Computed values

CaMg (Pnma) by optPBE-vdW => theoretical band gap 0.00 eV
CaLaSn₄ (F4̄3m) by MACE-MPA-0 (machine-learned potential) => formation energy -0.43 eV per atom